First-principles data

When the H-decorated V_O near the interface between amorphous SiO$_2$ and monolayer MoS$_2$ (in the amorphous SiO$_2$, 1.8 Å away from interface 1) is calculated with HSE06+D3(BJ) (remark: one site in one model; includes a wider rearrangement of the stack; not checked against measurements), the binding energy E$_b$ referenced to an isolated H atom, positive for a bound state, with the defect charge unchanged at +1 is 4.13 eV, the binding energy E$_b$ referenced to an isolated H atom, positive for a bound state, with the defect charge unchanged at 0 is 2.09 eV, the E$_{bind}$ (free H atom reference, >0 = bound), E$_F$ = E$_{VBM}$ of single-layer MoS$_2$ is 2.70 eV and the binding energy (positive if bound) relative to a free H atom, Fermi level at the CBM of monolayer MoS$_2$ is 2.09 eV.
When GaP (space group F-43m) doped with Si to 1.5×10²¹ cm⁻³ (6.25% substitution of Ga) (periodically repeated neutral dopants, lattice constants fixed at the undoped r2SCAN values) is calculated with r2SCAN (remark: the same calculation in HSE06 missed its lab check), the Δm*$_{opt}$/m*$_{opt}$ due to SOC (rigid-band undoped host, same electron count) is 0.0 %.
We ran CCSD(T) with measured sublimation enthalpies on the reaction Rh(CH2CHCH2)(CO)2(g) + 3 HCOOH(g) → Rh(s) + 8 CO(g) + 11/2 H2(g) and found that its reaction enthalpy at 298 K is 4.50 eV.
We ran harmonic transition-state theory on RPBE//rev-vdW-DF2 on the reaction Si3H8* → SiH3SiH2SiH2* + H* on Si-terminated CoSi2(111) precovered with 3.6 CO per nm² (1.12 nm² cell) and found that its common logarithm of the rate constant of the back reaction in s⁻¹ per site, at 300 °C and unit coverages is 3.8 and its log₁₀ of the reaction probability per gas-surface collision at 300 °C, without blocking by the layer is -16.0.
We ran r2SCAN on Ti migration by the vacancy mechanism in AuAl2 in Fm-3m (on Al's site, paired with a vacancy of Al) (remark: this method missed its lab check) and found that its activation energy for diffusion with a frozen-in vacancy concentration is 1.15 eV.
We ran HSE06 on r2SCAN+rVV10 geometries on ZrO$_2$:Nb,N (P21/c monoclinic) with 6.25% cation-site Nb and 3.12% anion-site N (unstressed, disorder represented by a single Zr$_{30}$Nb$_2$O$_{62}$N$_2$ quasirandom cell) (remark: not checked against measurements) and found that its E − E_Pca2_1 is -68.5 meV per formula unit.
When Si on Se's site in free-standing monolayer GaSe is calculated with r2SCAN+rVV10 (remark: such values missed their lab check), the (0/−) charge transition level above the VBM is 1.62 eV, the (0/−) charge transition level below the CBM is 0.97 eV, the (0/-1) charge transition level relative to the vacuum level is -4.46 eV, the (−/2−) charge transition level above the VBM is 2.68 eV, the (−/2−) charge transition level below the CBM is -0.09 eV and the (-1/-2) charge transition level relative to the vacuum level is -3.40 eV.
When a Ga atom (bonded to 4 O at 1.82 to 1.91 Å) in amorphous In-Ga-Zn-O (In:Ga:Zn = 1:1:4) (defect-free quenched configuration #6) is calculated with r2SCAN (remark: such values missed their lab check; a learned potential made the glass), the quadrupole interaction constant C_Q of the ⁷¹Ga nucleus is 14.6 MHz and the quadrupolar asymmetry parameter η$_Q$ is 0.59.
When a Ge–vacancy defect pair ($\mathrm{Ge_{Ga}}$–$\mathrm{V_{N}}$) in wurtzite GaN in No. 186 (total magnetic moment 1 μB for q = +1 and 0 μB for q = 0) is calculated with HISS (remark: such values missed their lab check), the E$_{em}$^vert (e⁻ capture, initial q = +1) is 0.45 eV, the vertical electron photoionization energy of the defect in charge state 0 is 1.75 eV, the vertical emission energy for radiative hole capture at charge state 0 is 2.31 eV and the optical ionization energy (vertical) for hole detrapping from charge +1 is 3.61 eV.
When Al on Hf's site next to N on O's site in HfZrO4 in Pc (polar orthorhombic phase, Hf and Zr in alternate (001) planes, charge +1, spin 1/2, on the O site with 2 Hf and 1 Zr at a mean 2.11 Å, about C1 symmetry, nucleus: Zr with 7 O at 2.04 to 2.30 Å, 3.08 Å from the atom with the most spin) is calculated with DD-PBE0 on HSE06 geometries, the C$_Q$(⁹¹Zr) is -41.8 MHz and the net spin within the atom's Voronoi cell is 0.009 electrons.
We ran CCSD(T)//ωB97X-D3(BJ) on the gas-phase ion-pair formation e⁻ + MoCl4Br → MoCl4⁺ + Br⁻ + e⁻ (remark: not checked against measurements; some of this molecule's thresholds have a large triples correction) and found that its 0 K thermochemical threshold energy is 6.80 eV.
We ran RPBE on r2SCAN geometries on Hf_Ru in a-Ru$_{72}$B$_{28}$ (averaged over sites) (remark: not checked against measurements; a learned potential made the glass; some hops differ from the host atom's; only 1 site gave a value; sites were chosen for an easy hop of the host's atom) and found that its binding energy to a neighboring Ru vacancy (positive = attractive) is 0.23 eV.
When a Ba–F defect pair ($\mathrm{Ba_{Hf}}$–$\mathrm{F_{O}}$) in monoclinic HfO$_2$ (O site with Hf coordination number 3 and average bond distance 2.08 Å, supercell moment 1 μB for charge +2, 0 μB for charge +1) is calculated with HSE06 (remark: the host also self-traps holes; such energies were too low in their lab check), the optical ionization energy (vertical) for hole detrapping from charge +2 is 2.05 eV.
We ran RPBE//r2SCAN+rVV10 on the etch step (*Si)GeCl3 + *Si-Cl → *Si-*Si + GeCl4(g), where the two that stay were already bonded before the step (GeCl4 leaving, with a neighbour's Cl; once the site has reacted with 2 Cl2; Ge in place of the reacting Si atom) on Si(100)-(2×1), with one Cl on each dimer atom (1.18 nm² cell) (remark: r2SCAN+rVV10 missed its lab check on barriers; includes the strain of a crowded layer) and found that its backward barrier from the adsorbed product state is 1.75 eV.
When the gas-phase dissociative electron attachment e⁻ + SbCl2(OiPr) → SbCl2⁻ + OiPr is calculated with r2SCAN-D4//ωB97X-D3(BJ) (remark: not checked against measurements; a ground state's spin is unsure), the 0 K thermochemical threshold energy is 1.30 eV.
When Nb on Zr's site in ZrSi2 in Cmcm (rich limits set by the pure elements or spontaneous vacancies, ignoring other compounds) is calculated with r2SCAN (remark: not checked against measurements), the solution energy of Nb under Zr-rich conditions, relative to bulk Nb is 0.60 eV and the solution energy of Nb under Si-rich conditions, relative to bulk Nb is -0.98 eV.
We ran HSE06 ΔSCF on r2SCAN+rVV10 geometries on a C atom (in C2H7O3Si; bonded to 3 H and O; one of 2 alike) of the adsorbed product of the step O-Si(OMe)3* + H2O → O-Si(OH)(OMe)2* + MeOH (earlier: Si(OMe)4 binds at O-H and loses OMe as MeOH) on amorphous SiO$_2$ with a surface OH density of 4.1 nm⁻² (coverage = 0.69/nm2) (remark: not checked against measurements; one small patch, and a learned potential made the glass; the surface is metastable, as it has a lower form; the product may have lower forms) and found that its core-level C 1s binding-energy shift (relative to C bonded to 3 H and O in gaseous Si(OMe)4) is -0.07 eV.
We ran HSE06 on a Cl–P defect pair ($\mathrm{Cl_{C}}$–$\mathrm{P_{C}}$) in 4H-SiC in No. 186 (4H polytype, charge -1, spin 1/2, on the hexagonal site of C and the quasi-cubic site of C, about C1 symmetry, nucleus: Si with 3 C at 1.83 to 1.84 Å and 1 Cl at 2.38 Å, with the most spin) (remark: probably depends on the cell's size; the isotropic part lacks core polarization) and found that its A$_{iso}$(²⁹Si) is -66.4 MHz and its silicon-29 dipolar hyperfine coupling constant (A∥ − A$_{iso}$)/2 is -37.5 MHz.
We ran harmonic transition-state theory on optB88-vdW//rev-vdW-DF2 on the loss of one I atom from adsorbed Hf(NH$_3$)I$_3$ to the Hf/N-terminated HfN(100) surface, leaving Hf(NH$_3$)I$_2$* and I* (remark: the same calculation in rev-vdW-DF2 missed its lab check on barriers) and found that its log10(k$_1$/s⁻¹), forward step, T = 200 °C is 10.6, its log10(k$_1$/s⁻¹), forward step, T = 300 °C is 10.9, its log10(k$_1$/s⁻¹), forward step, T = 400 °C is 11.2 and its common logarithm of the rate constant of the back reaction in s⁻¹ per site, at 300 °C and unit coverages is 11.1.
We ran LDA on rutile-phase TiO$_2$ containing 1 In and 1 P in place of Ti atoms per 16 formula units (most stable ordering identified (Cm), optimized at zero stress, undistorted rutile axes labeled so that a ≤ b) (remark: not checked against measurements; the cell is polar, so this may be a frozen ferroelectric's response; undoped rutile TiO2 comes out much too soft; includes local shifts around the defects) and found that its ionic polarization P$_{ion}$ (nominal charges) is 8.7 μC cm⁻².
We ran HSE06 on an interstitial Mn atom ($\mathrm{Mn_{i}}$) in rocksalt PbS (remark: this charge state isn't settled) and found that its nearest-neighbour Mn–S distance, charge state +2 is 2.44 angstrom.
When the band of the bend of OH bonded to Si (one mode per cell) at the reacting site after the step O-H* + SiMe3(NMe2) → O-SiMe3* + HNMe2 on β-Si$_3$N$_4$(0001) functionalized with OH at 6.0/nm² and NH at 6.0/nm² (1.5 nm² supercell) is calculated with r2SCAN+rVV10 (remark: the product may have lower forms), the relative contribution of the named vibration to the band is 77 %.
When La on Si's site near the interface of SiO2 on Si0.75Ge0.25(001) strained to Si (at a depth of 1.7 Å in amorphous SiO$_2$ from interface 1, 4-fold coordinated by O) is calculated with HSE06 (remark: one site in one model), the total spin magnetization in charge state -1 is 0.00 μ_B, the shortest interatomic distance from the La atom to a bonded neighbour, O, charge state -1 is 2.181 angstrom and the IAO charge of the La atom, charge state -1 is 1.25 e.
When Ta substituting for Cu at the (112)[1-10] symmetric tilt grain boundary in θ-CuAl2 (1.21 solute atoms per nm²) is calculated with r2SCAN (remark: may include another fault beside the boundary; a lower structure may exist), the shortest tantalum-copper distance is 2.63 angstrom, the shortest tantalum-aluminum distance is 2.63 angstrom and the change in grain boundary normal expansion with respect to the clean boundary is 0.09 angstrom.
When C replacing O near the amorphous SiO$_2$/amorphous InGaZnO$_4$ interface (structural model 2) (in the amorphous InGaZnO$_4$, 3.4 Å away from interface 2) is calculated with HISS (remark: one site in one model; a metastable level in HSE06; includes a wider rearrangement of the stack; the same calculation in HSE06 missed its lab check), the trap energy E$_T$ − E$_V$ for the +3/+2 transition, with respect to the a-InGaZnO$_4$ valence band is 2.55 eV.
We ran r2SCAN+rVV10 on an O atom (bonded to H and C) of intact adsorbed EtCOOH on Ge(100)-p(2×2) (clean, buckled dimers) (coverage = 0.78/nm2) and found that its r(O-H) is 1.01 angstrom, its r(O-C) is 1.30 angstrom and its Δz above the uppermost heavy atom of the adsorbate-free surface is 2.5 angstrom.
We ran PBEsol ΔSCF on r2SCAN+rVV10 geometries on an O atom (bonded to 2 H, and to W of the surface) of intact adsorbed H2O on adsorbate-free W (110) facet (coverage = 0.88/nm2) (remark: not checked against measurements) and found that its O 1s BE shift from O with 2 bonded H neighbors in H$_2$O vapor (WF of the adsorbate-free surface added) is -1.31 eV.
When In-site Al near the a-Al$_2$O$_3$/a-In$_3$GaZn$_2$O$_8$ interface (at a depth of 0.7 Å in amorphous In$_3$GaZn$_2$O$_8$ from interface 1, 5-fold coordinated by O) is calculated with r2SCAN (remark: one site in one model; shallow levels aren't counted), the thermodynamically stable charge state for all Fermi levels in the gap of amorphous In$_3$GaZn$_2$O$_8$ is 0.00 e.
We ran PBEsol on the band of the Zr-O stretch of OH bonded to Hf and Zr (one mode per cell) at the reacting site after the step O-HfCl3* + H2O → O-HfCl2(OH)* + HCl (earlier: HfCl4 binds at O-H and loses Cl as HCl) on hydroxylated monoclinic ZrO2(-111), with 4.5 bridging OH per nm² (1.3 nm² cell) (remark: such values missed their lab check in r2SCAN+rVV10; the product may have lower forms; less sure, as it couples to atoms that were held) and found that its harmonic wavenumber is 402 cm⁻¹.
We ran r2SCAN on a Ga atom (bonded to 6 O; 2.79 Å from the defect) at interstitial H (charge +1; as a hydroxyl; nearest metals In at 2.5 Å, In at 2.6 Å, In at 2.8 Å, Ga at 2.8 Å and In at 3.1 Å) in amorphous In-Ga mixed oxide with a molar In-to-Ga ratio of 2:1 (remark: such values missed their lab check; a learned potential made the glass) and found that its quadrupole interaction constant C_Q of the ⁷¹Ga nucleus is 8.5 MHz and its quadrupolar asymmetry parameter η$_Q$ is 0.88.
When the aqueous cleavage of the Al-O bond of Al(OH)2(H2O)-OAl(OH)2(H2O) (a cluster model of Al2O3) by HBr (3 further explicit waters, etchant at 1 mol/L, its parts already together, direct path with no adduct) is calculated with LC-ωPBE-D3(BJ)/SMD//B3LYP-D4 (remark: this method missed its lab check; includes the metal's uptake of water; the metal may hold too few waters; forms with a further bridge, which can be much lower, were left out), the Gibbs free energy of association of the separated reactants into the reactant complex at 25 °C is -45.0 kJ/mol and the ΔG of the product complex vs. separated reactants (25 °C) is -16.0 kJ/mol.
When an O atom (bonded to 1 In and 2 Ga at 1.84 to 2.12 Å) in amorphous In-Ga-Zn-O (In:Ga:Zn = 1:4:1) (defect-free quenched configuration #6) is calculated with HSE06 on r2SCAN geometries (remark: such values missed their lab check; a learned potential made the glass; the sign means little, as η is near 1), the ¹⁷O quadrupolar coupling constant C_Q is 4.81 MHz.